DFT results

PBEsol0+SOC run on Mg3Zn3Se5Te [P3m1] finished: computed band gap = 2.05 eV
PET-OMAD-S (machine-learned potential) run on NaBrF2 [P63/mmc] (remark: without LO-TO splitting) finished: top optical phonon = 515 cm-1
AM05 run on CsBr2 [C2/m] finished: computed band gap = 2.09 eV
HSE06 hybrid DFT run on BaGa2SiIn [Fmm2] finished: density of states within about 0.4 eV of the Fermi level = 0.197 states/eV per atom
r2SCAN meta-GGA run on CuBa2O2F [R-3m] finished: mean electron mass = 1.16 m_e
DFT-LDA run on Cs2KCl3 [P-3m1], on the lattice of Cs2KBr3 finished: computed band gap = 4.12 eV
DFT-LDA run on SbAlO3 [R3m] finished: computed band gap = 2.72 eV
PET-OMAD-S+D3(BJ) (machine-learned potential) run on Mg3AsBr3 [Pm] (remark: doubtful: it relaxed to a cell whose proportions differ from the given one's by over 8%) finished: volume = 28.1 Å³/atom
SCAN+rVV10 run on WV2TiN4 [P3m1], same cell size and shape as TiTa2WN4 finished: density of states within about 0.2 eV of the Fermi level = 0.279 states/eV per atom
DFT (PBEsol) run on SnHf2 [Cmmm] finished: energy of formation = -0.37 eV/atom
DFT (PBEsol) run on K4H4Te3S [P1] finished: longitudinal speed of sound in a polycrystal = 2.742 km/s, transverse speed of sound in a polycrystal = 1.389 km/s, elastic Debye temperature = 156.0 K
HSE06 hybrid DFT run on La2PtGe [Amm2] finished: lowest optical phonon at the zone centre (negative if imaginary) = 65.18 cm⁻¹
DFT-LDA run on SnAlPt [F-43m] (remark: without LO-TO splitting) finished: top optical phonon = 229 cm-1
DFT (PBEsol) run on PbMgCs2S4 [I-42m] finished: mean electron mass = 0.48 m_e
GW (G0W0 from HSE06) run on InBa2O3Br [P4/nmm] finished: computed smallest direct gap = 4.345 eV
WC run on SbGaF6 [R-3], same cell size and shape as SbAlF6 (remark: without LO-TO splitting) finished: top optical phonon = 553 cm-1